Within r2SCAN+rVV10, hexagonal Er5Al in P-62m (remark: 4f moments left out; the magnetic order is undecided) is found to have a largest local moment of 0.10 μ_B, a J_s of 0.05 T, an absolute spin polarisation at the Fermi level of 15 % and a magnetic energy difference ΔE = E_other − E_FM (lowest-energy other order) of 2 meV per magnetic atom. orthorhombic MnPd2Cu5 in Pbam was studied in DFT-r2SCAN, where its largest local moment equals 4.03 μ_B, its J_s equals 0.00 T, its absolute spin polarisation at the Fermi level equals 0.00 % and its magnetic energy difference ΔE = E_other − E_FM (lowest-energy other order) equals -37 meV per magnetic atom. orthorhombic MnGaO3F in Imma was studied in r2SCAN+U+rVV10, where its largest local moment equals 2.52 μ_B, its J_s equals 0.00 T and its magnetic energy difference ΔE = E_other − E_FM (lowest-energy other order) equals -3 meV per magnetic atom. orthorhombic Sc3Co2Ge3 in Cmcm was studied in DFT-r2SCAN, where its largest local moment equals 1.08 μ_B, its J_s equals 0.00 T, its absolute spin polarisation at the Fermi level equals 0.00 % and its magnetic energy difference ΔE = E_other − E_FM (lowest-energy other order) equals -7 meV per magnetic atom. NbFeB in P-62m was studied in DFT-r2SCAN, where its largest local moment equals 1.82 μ_B, its J_s equals 0.13 T, its absolute spin polarisation at the Fermi level equals 28 % and its magnetic energy difference ΔE = E_other − E_FM (lowest-energy other order) equals -128 meV per magnetic atom. Within DFT-r2SCAN, orthorhombic Y2SiH in Cmcm is found to have a largest local moment of 0.09 μ_B, a J_s of 0.11 T and an absolute spin polarisation at the Fermi level of 59 %. Within DFT-r2SCAN, La4CoSn in C2/m (remark: the magnetic order is undecided) is found to have a largest local moment of 0.06 μ_B, a J_s of 0.02 T and an absolute spin polarisation at the Fermi level of 4 %. hexagonal La3Cu2Ge4 in P-62m was studied in DFT-r2SCAN, where its largest local moment equals 0.10 μ_B, its J_s equals 0.05 T, its absolute spin polarisation at the Fermi level equals 50 % and its magnetic energy difference ΔE = E_other − E_FM (lowest-energy other order) equals 20 meV per magnetic atom. orthorhombic VMn2Ge3 in Cmmm was studied in DFT-r2SCAN, where its largest local moment equals 2.70 μ_B, its J_s equals 0.42 T and its absolute spin polarisation at the Fermi level equals 33 %. Within DFT-r2SCAN, YZrSn in P4/nmm (remark: the magnetic order is undecided) is found to have a largest local moment of 0.12 μ_B, a J_s of 0.02 T, an absolute spin polarisation at the Fermi level of 20 % and a magnetic energy difference ΔE = E_other − E_FM (lowest-energy other order) of 1 meV per magnetic atom. Within DFT-r2SCAN, orthorhombic CoPd5 in Cmmm is found to have a largest local moment of 2.36 μ_B, a J_s of 0.53 T, an absolute spin polarisation at the Fermi level of 53 % and a magnetic energy difference ΔE = E_other − E_FM (lowest-energy other order) of 61 meV per magnetic atom. Within DFT-r2SCAN, CrB-type PrGa (remark: 4f moments left out; the magnetic order is undecided) is found to have a largest local moment of 0.09 μ_B, a J_s of 0.05 T, an absolute spin polarisation at the Fermi level of 44 % and a magnetic energy difference ΔE = E_other − E_FM (lowest-energy other order) of 4 meV per magnetic atom.